Crystal	Space group	System	Theory	Result
LaDyRh₂	Fm3̄m, #225	-	PBE	density 9.69 g/cm³; energy above competing phases 85 meV/atom; states at Fermi level 0.63 per eV per atom
YCo6	P42/mnm	transition: Curie	PBE force theorem, mean field	mean-field Curie temperature by the force theorem 1392 K